* CH2OH adsorbed on Rh(111): rev-vdW-DF2 shortest adsorbate-to-substrate C–Rh bond distance 2.06 Å, shortest adsorbate-to-substrate O–Rh bond distance 2.23 Å, C–H bond length in the adsorbate 1.10 Å, C–O bond length in the adsorbate 1.46 Å, O–H bond length in the adsorbate 0.98 Å